ScTiBiAlO6 [R3], +1.6% biaxial strain in the (0001) plane, other dimensions held by PBEsol -> ⟨dNN⟩ 1.994 angstrom, distance from bismuth to the closest atom in its first coordination shell 2.296 angstrom, longest center-to-vertex distance in the Bi coordination polyhedron 2.296 angstrom
MoTa₂VO₈ [Cm], ε_biax = +1% in the (001) plane, all other strains zero by PBE -> ⟨dNN⟩ 1.933 angstrom, distance from molybdenum to the closest atom in its first coordination shell 1.777 angstrom, longest center-to-vertex distance in the Mo coordination polyhedron 1.777 angstrom
HfTaMo₂ [P4/mmm], lattice fixed to that of TiTaMo₂ by PBEsol -> ⟨dNN⟩ 2.728 angstrom, average distance from the Hf site to its 8 nearest neighbors 2.768 angstrom
Lu₂VCrO₆ [P4/mmm], lattice fixed to that of Pr₂VCrO₆ by PBE -> ⟨dNN⟩ 2.085 angstrom, average distance from the Lu site to its 12 nearest neighbors 2.741 angstrom
SrCd₂As₂ [P-3m1], lattice fixed to that of SrCu₂As₂ by r²SCAN -> ⟨dNN⟩ 2.618 angstrom, average distance from the Cd site to its 4 nearest neighbors 2.597 angstrom
SbGaSe₂Te [Cm], ε_biax = +2% in the (100) plane, all other strains zero by PBE+D3(BJ) -> ⟨dNN⟩ 2.731 angstrom, distance from antimony to the closest atom in its first coordination shell 2.768 angstrom, longest center-to-vertex distance in the Sb coordination polyhedron 3.112 angstrom
ZrHf3Si4 [Pmm2], on the lattice of ZrTi3Si4 by PBE -> ⟨dNN⟩ 2.626 angstrom, Hf-site bond distance averaged over the first neighbor shell 2.832 angstrom
Fe₃CoPd₂ [P3m1], lattice fixed to that of Fe₃CoMn₂ by PBEsol -> ⟨dNN⟩ 2.315 angstrom, average distance from the Pd site to its 12 nearest neighbors 2.499 angstrom
BiTeI, sheet, -0.75% biaxial strain in its plane by PBE -> ⟨dNN⟩ 3.137 angstrom, out-of-plane distance between the outermost atoms 3.806 angstrom, distance from iodine to the closest atom in its first coordination shell 3.281 angstrom, longest center-to-vertex distance in the I coordination polyhedron 3.281 angstrom
ordered Hf₁.₅Zr₁.₅Al₃C₅ [P3m1], ε_biax = +4.5% in the (11-20) plane, all other strains zero by r²SCAN -> ⟨dNN⟩ 2.179 angstrom, distance from zirconium to the closest atom in its first coordination shell 2.338 angstrom, longest center-to-vertex distance in the Zr coordination polyhedron 2.651 angstrom
CoNiTi2O6 [R3], +4.5% shear strain between [1-100] and [11-20] by PBE -> ⟨dNN⟩ 1.912 angstrom, distance from nickel to the closest atom in its first coordination shell 2.036 angstrom, longest center-to-vertex distance in the Ni coordination polyhedron 2.122 angstrom
Ge2Si [P3m1], +2% uniaxial strain along [11-20], other dimensions held by r²SCAN -> ⟨dNN⟩ 2.420 angstrom, distance from silicon to the closest atom in its first coordination shell 2.399 angstrom, longest center-to-vertex distance in the Si coordination polyhedron 2.433 angstrom
KAgCl2 [P-3m1], on the lattice of RbAgCl2 by r²SCAN -> ⟨dNN⟩ 2.947 angstrom, average distance from the K site to its 8 nearest neighbors 3.294 angstrom
NiAl₂ [Fm-3m], lattice fixed to that of RhAl₂ by PBEsol -> ⟨dNN⟩ 2.520 angstrom, average distance from the Ni site to its 8 nearest neighbors 2.520 angstrom
Pd5CuSn6 [P-3m1], on the lattice of Au5CuSn6 by LDA -> ⟨dNN⟩ 2.734 angstrom, average distance from the Pd site to its 8 nearest neighbors 2.786 angstrom
Cu2PbO2 [C2/c], -2.25% biaxial strain in the (001) plane, other dimensions held by PBE -> ⟨dNN⟩ 1.949 angstrom, distance from copper to the closest atom in its first coordination shell 1.863 angstrom, longest center-to-vertex distance in the Cu coordination polyhedron 1.872 angstrom
VTaO₄ [Cmmm], ε_biax = +1% in the (100) plane, all other strains zero by PBE -> ⟨dNN⟩ 2.009 angstrom, distance from vanadium to the closest atom in its first coordination shell 2.016 angstrom, longest center-to-vertex distance in the V coordination polyhedron 2.089 angstrom
NiTe (nickel(II) telluride) [P6₃/mmc], lattice fixed to that of CrTe by PBE -> ⟨dNN⟩ 2.859 angstrom, average distance from the Ni site to its 8 nearest neighbors 2.932 angstrom
AgNiAsCl [R3m], ε_biax = +1.5% in the (0001) plane, all other strains zero by PBEsol -> ⟨dNN⟩ 2.405 angstrom, distance from nickel to the closest atom in its first coordination shell 2.314 angstrom, longest center-to-vertex distance in the Ni coordination polyhedron 2.518 angstrom
olivine magnesium orthosilicate, under uniaxial strain of +1.5% in the [100] direction, other dimensions fixed by r²SCAN -> ⟨dNN⟩ 1.760 angstrom, distance from magnesium to the closest atom in its first coordination shell 2.066 angstrom, longest center-to-vertex distance in the Mg coordination polyhedron 2.212 angstrom
AsGa2Al5N8 [P-42m], on the lattice of InGa2Al5N8 by PBE -> ⟨dNN⟩ 1.932 angstrom, average distance from the As site to its 4 nearest neighbors 2.144 angstrom
Ti₂VCN₂ [P-3m1], under uniaxial strain of +1.6% in the [0001] direction, other dimensions fixed by PBE (remark: doubtful) -> ⟨dNN⟩ 2.119 angstrom, distance from titanium to the closest atom in its first coordination shell 2.141 angstrom, longest center-to-vertex distance in the Ti coordination polyhedron 2.145 angstrom
In6PAs3Sb2 [P3m1], -3.6% biaxial strain in the (0001) plane, other dimensions held by PBE -> ⟨dNN⟩ 2.634 angstrom, distance from arsenic to the closest atom in its first coordination shell 2.627 angstrom, longest center-to-vertex distance in the As coordination polyhedron 2.636 angstrom
4H-zinc(II) selenide, ε_biax = +3.6% in the (0001) plane, all other strains zero by PBEsol -> ⟨dNN⟩ 2.477 angstrom, distance from selenium to the closest atom in its first coordination shell 2.473 angstrom, longest center-to-vertex distance in the Se coordination polyhedron 2.510 angstrom